DFT results

Formula	Case	Functional	Remark	Result
tetragonal P42/nmc HfO2 with Gd substituting 12.5% of the cation sites and charge-compensating vacancies on 3.12% of the O sites	polar-phase (001) in-plane lattice, ε∥ = -2%, this phase in its lowest-energy epitaxial orientation, single quasirandom Hf28Gd4O62 supercell	r2SCAN+rVV10	not checked against measurements; the tetragonal cell is distorted, and is tetragonal only on average	shortest pseudocubic lattice parameter 4.964 Å; intermediate axis length of the pseudocubic unit cell 5.151 Å; longest cell edge in the pseudocubic setting 5.179 Å
fluorinated ZnO(10-10) in the wurtzite structure, 11.9×10¹⁴ F/cm²	reaction Zn(CH3)2* → Zn vacancy + Zn(CH3)2(g) at a top Zn atom (originally bonded to 4 F and 1 O), 1.34 nm² surface cell	RPBE//r2SCAN+rVV10	not checked against measurements; a state may be metastable; the surface is metastable, as it has a lower form	ΔE_des of the etch product -0.04 eV
amorphous gallium-zinc oxide (5:1 Ga:Zn)	O atom (bonded to 3 Ga; to 2 Ga without the defect; 3.06 Å from the defect) at an O vacancy holding one H (charge -1; as H on metal; the missing O was bonded to 3 Ga; nearest metals Ga at 1.5 Å, Ga at 1.7 Å, Ga at 2.1 Å, Ga at 3.2 Å and Ga at 3.4 Å)	r2SCAN	such values missed their lab check; a learned potential made the glass; metals trap two of the electrons, and in HSE06 such forms are almost never as stable as charge +1	¹⁷O C_Q 5.71 MHz; EFG asymmetry parameter η 0.29
homogeneous gas-phase protolytic reaction between SiCl(CH3)3 and N2H4 producing Si(CH3)3(NHNH2) and HCl	-	CCSD(T)//ωB97X-D3(BJ)	the same calculation in ωB97M-V missed its lab check on activation energies	activation enthalpy at 298 K relative to the separated reactants on the singlet surface 68.2 kJ/mol
amorphous TiO2 with 4.1 OH per nm², carrying the product of O-H* + MoF6 → O-MoF5* + HF (with that O pulled off the surface in the product's settled form)	reaction MoOF5* + H2 → MoHF5(OH)*, 1.46 nm² supercell	ωB97M-V//r2SCAN+rVV10	not checked against measurements; one patch of a glass that a learned potential made; the precursor's own reaction is doubtful; the reference surface relaxed to a lower form	activation barrier relative to the adsorbed state 2.47 eV; ETS relative to the separated reactants 2.44 eV; reaction energy from the separated reactants to the adsorbed products, with the surface annealed 0.91 eV
single Mo adatom on W(110) with Ta in a quarter of its top layer	-	RPBE	the same calculation in r2SCAN+rVV10 missed its lab check on metal adatoms; the added element's arrangement is assumed	adatom adsorption energy E_ads (gas-phase atom as zero, negative if bound) -5.128 eV
an isolated pair of neutral As and Hf atoms	lowest electronic state found, spin-unrestricted	scalar-relativistic Hartree-Fock	unlike r2SCAN's	number of unpaired electrons (nα − nβ) at r = 1.3 Å 3; number of unpaired electrons (nα − nβ) at r = 1.4 Å 3; number of unpaired electrons (nα − nβ) at r = 1.5 Å 3
Se vacancy with added 2 F near the interface of amorphous HfO2 on monolayer WSe2	1L-WSe2 side of interface 1, defect-interface separation 1.6 Å	HSE06+D3(BJ)	one site in one model; one charge is only metastable; this method missed its lab check	energy separation from the monolayer WSe2 VBM up to the (-2/-3) transition level 1.85 eV; energy separation from the monolayer WSe2 VBM up to the (-3/-4) transition level 1.90 eV
6-atom Fe cluster on the bare m-HfO2(-111) surface	putative global minimum, unreacted with the surface	HSE06+D3(BJ)//r2SCAN+rVV10	the same calculation in r2SCAN+rVV10 missed its lab check; rests on an intact structure that is metastable against reacting with the surface; the program warned about an electronic state	per-atom dissociation energy of the supported cluster into isolated adatoms 0.70 eV
amorphous InGaZnO4 (cooled at 270 K/ps)	O atom (neighbours Ga at 1.83 Å (which has 4 O), Ga at 1.86 Å (3 O), Zn at 1.97 Å (4 O); 3.02 Å from the defect) at an O vacancy (charge 0; the missing O was bonded to 1 In, 1 Ga and 1 Zn; nearest metals Zn at 1.3 Å, Ga at 2.0 Å, In at 2.4 Å, Ga at 3.2 Å and Ga at 3.5 Å)	HSE06 on r2SCAN geometries	such values missed their lab check; a learned potential made the glass	¹⁷O C_Q 3.77 MHz; EFG asymmetry parameter η 0.44
wurtzite-structure ZnO with 66.7% of its cation sites occupied by Mg	(0001) film, -2% biaxial strain, one Mg32Zn16O48 SQS, single-domain	LDA	not checked against measurements	stiffness tensor element c11 216 GPa; stiffness tensor element c12 128 GPa; stiffness tensor element c13 110 GPa; stiffness tensor element c33 219 GPa; stiffness tensor element c44 42 GPa
the gas-phase dissociative electron attachment e⁻ + SeMe(NHMe) → Se(NHMe) + CH3⁻	-	PBE0-D3(BJ)//ωB97X-D3(BJ)	not checked against measurements	thermodynamic threshold (T = 0 K) 2.29 eV
O vacancy with 2 added H atoms near the amorphous HfO2/amorphous InGaZn4O7 interface	depth in a-HfO2 = 1.0 Å, relative to interface 1	HISS	one site in one model; one charge is only metastable; a nearby site is lower; a lower state of another sort isn't counted; the same calculation in HSE06 missed its lab check	(+2/+1) charge transition level above the VBM of amorphous InGaZn4O7 5.43 eV
reaction Mo(N(CH3)2)4(g) + 20/3 O3(g) → Mo(s) + 8 CO2(g) + 12 H2(g) + 4 NO(g)	-	r2SCAN+rVV10//rev-vdW-DF2	this method missed its lab check, putting depositions too far uphill	electronic energy change of the reaction, ΔE -35.52 eV; free energy change of the reaction at 200 °C, 1 bar of each gas -47.68 eV; free energy change of the reaction at 300 °C, 1 bar of each gas -49.75 eV; free energy change of the reaction at 400 °C, 1 bar of each gas -51.85 eV
phosphosilicate glass with one P to eight Si (modelled as Si32P4O74)	reaction Si-O + NH3 → Si-NH2 + H-O of one molecule with one Si-O bond, at one 1.65 Å bond picked for a low transition state, with the attacked Si bonded to 4 O, and the leaving O to 1 P and 1 Si at an angle of 153° to the bond, in the product	r2SCAN+rVV10	the glass is a bond-switching model	net Bader charge of the silicon atom under attack 3.23 e; AIM charge on the departing oxygen atom -1.46 e; Bader charge of the nitrogen from the molecule -1.68 e; q_Bader(transferred H) 0.68 e
amorphous In-Ga-Zn oxide (In:Ga:Zn = 3:2:1)	O atom (bonded to 2 In and 2 Ga; 3.76 Å from the defect) at interstitial H (charge +1; as a hydroxyl; nearest metals In at 2.6 Å, Ga at 2.6 Å, In at 2.8 Å, In at 3.1 Å and In at 3.1 Å)	HSE06 on r2SCAN geometries	such values missed their lab check; a learned potential made the glass; includes a lasting rearrangement of the glass	¹⁷O C_Q 2.08 MHz